mBEEF gives Er2AsO2 (I4/mmm) a density of electronic states g(E) within roughly 0.2 eV on either side of the Fermi level of 2.007 states/eV per atom, a spin polarisation in the vicinity of the Fermi level of -93.21 % and a maximum site-projected spin moment of 2.621 μB.
DFT-LDA gives WRuCoPt (Pmmm) a density of electronic states g(E) within roughly 0.2 eV on either side of the Fermi level of 0.889 states/eV per atom, a mean Fermi velocity ⟨vF⟩ of 2.943 10⁵ m/s and a maximum site-projected spin moment of 0.000 μB.
MS-PBEl gives rhombohedral LaNi (R-3m) a density of electronic states g(E) within roughly 0.2 eV on either side of the Fermi level of 1.150 states/eV per atom and a mean Fermi velocity ⟨vF⟩ of 2.590 10⁵ m/s.
DFT-LDA gives trigonal SrAlSi2 (P-3m1) (remark: doubtful) a density of electronic states g(E) within roughly 0.2 eV on either side of the Fermi level of 0.210 states/eV per atom.